First-principles data

EAM (force field) run on Ni-Al compound NiAl5 [R-3c] finished: Hill-averaged shear modulus GH = 40.36 GPa, E_VRH = 107.1 GPa, C11 = 148.2 GPa, C12 = 80.94 GPa, C13 = 69.16 GPa, C33 = 197.7 GPa